{"compound": "cubic Y2O3", "space_group": "No. 206", "system": "substitutional aluminum impurity at the yttrium site neighboring a substitutional hafnium impurity at the yttrium site, charge state -1, C1 symmetry", "method": "r2SCAN", "mean distance from Al to 2 O neighbours (for the defect's Al) [Å]": 1.775, "net spin moment [μB]": 0}